First-principles data

As11 Cs3 (C2) | DFT-HSE06 | theoretical smallest direct gap 1.97 eV
Cs1 F3 V1 (P63/mmc) | DFT-HSE06 | E_form -3.09 eV/atom
CmPt (Pnma) | DFT-r2SCAN | E_form -1.23 eV/atom
O9 Ti7 (P-6) | DFT-PBE | volumetric mass density 5.22 g/cm³ | ΔE vs. competing phases 24 meV/atom | energy of cohesion 6.81 eV/atom | total density of states (TDOS) at EF 0.05 per eV per atom
F2 Ni9 O8 (C2/m) | r²SCAN+U (remark: the magnetic order is undecided) | maximum local magnetic moment 1.68 μ_B | magnetisation μ0M 0.00 T | lowest energy among non-FM spin configurations, referenced to FM -90 meV per magnetic atom
Cl6 H8 N2 Re1 (Fm-3m) | r²SCAN+rVV10 | net magnetic moment μ 0.00 μ_B/atom
O6 Sr1 Ta2 (P4/mmm) | Slack's formula on r²SCAN's elastic constants | phonon thermal conductivity at room temperature (Slack model) 14.4 W m-1 K-1
Ni3 Sb4 Th3 (I-43d) | r²SCAN+rVV10 | shear elastic modulus 72 GPa | elastic modulus (E) 179 GPa
Hg1 Li2 Sn1 (P4/nmm) | DFT-r2SCAN | theoretical band gap 0.00 eV
Li2MgBi (F-43m) | DFT-r2SCAN | maximum local magnetic moment 0.19 μ_B | magnetisation μ0M 0.10 T | modulus of the electron spin polarization P(EF) 14 % | lowest energy among non-FM spin configurations, referenced to FM 15 meV per magnetic atom
Co1 Li1 Mn1 Sb1 (F-43m) | DFT-PBE | maximum local magnetic moment 3.43 μ_B | magnetisation μ0M 0.84 T | modulus of the electron spin polarization P(EF) 100 % | lowest energy among non-FM spin configurations, referenced to FM 82 meV per magnetic atom
Ag1 K2 Sb1 (Cmcm) | r²SCAN+rVV10 | exothermicity of the O2 uptake reaction 6.25 eV per molecule | relative mass taken up as O2 in the first step 5.2 %
Na3OCl (Pm-3m) | DFT-PBE | volumetric mass density 2.14 g/cm³ | ΔE vs. competing phases -4 meV/atom | energy of cohesion 3.02 eV/atom
K8 Mo3 Ni2 O16 (P-1) | r²SCAN+U | volumetric mass density 3.14 g/cm³ | ΔE vs. competing phases 46 meV/atom
Li4 O5 U1 (I4/m), no spin | DFT-r2SCAN | incompressibility 88 GPa
In1 Se1 (I-4) | vdW-DF3-opt2 | mean atomic volume 27.9 Å³/atom
Ca2 F6 K1 Li1 (Pmc21) | DFT-r2SCAN | net magnetic moment μ 0.00 μ_B/atom
Br1 Cl4 Rb2 Sb1 (I4mm) | r²SCAN+rVV10 | volumetric mass density 3.31 g/cm³ | ΔE vs. competing phases 29 meV/atom | energy of cohesion 3.02 eV/atom
Li2 Ni2 O5 Ti1 (Cm) | r²SCAN+U | net magnetic moment μ 0.00 μ_B/atom
Cd1 Cs1 Na1 O2 (Pnma) | DFT-r2SCAN | E_form -1.28 eV/atom
Fe3 O8 V2 (P-1) | r²SCAN+U | E_form -1.96 eV/atom
Fe1 O8 Sc1 Ta2 (P2/m) | r²SCAN+U | net magnetic moment μ 0.00 μ_B/atom
As1 Co1 Sb1 (P21/c) | DFT-PBE | E_form -0.27 eV/atom
B2 Pr1 Ru3 (P6/mmm) | DFT-r2SCAN (remark: 4f levels left out) | theoretical band gap 0.00 eV
B2 Eu1 Hf1 O6 (R-3) | r²SCAN+U, with Eu²⁺ and U = 5 eV | position of the lowest unoccupied 4f level (r2SCAN+U) 13.1 eV | r2SCAN+U energy of the highest occupied 4f state 2.4 eV
BaCaSn (Pnma) | r²SCAN+rVV10 | E_form -0.84 eV/atom
B2 Cr2 Ni1 (Immm) | DFT-r2SCAN | shear elastic modulus 175.5 GPa | elastic modulus (E) 414 GPa
I5 Mn4 N1 (I-4) | r²SCAN+U | net magnetic moment μ 0.00 μ_B/atom
Lu2HgF8 (Cmcm) | DFT-HSE06 | net magnetic moment μ 0.00 μ_B/atom
B2 Co3 O6 (I-43m) | r²SCAN+U | volumetric mass density 3.39 g/cm³ | ΔE vs. competing phases 96 meV/atom
As2 Be1 K1 Ni5 (P4/mmm) | DFT-r2SCAN | volumetric mass density 6.03 g/cm³ | energy of cohesion 4.05 eV/atom | total density of states (TDOS) at EF 0.47 per eV per atom
Ho2 Tl1 (P63/mmc) | DFT-PBE (remark: 4f moments left out) | net magnetic moment μ 0.14 μ_B/atom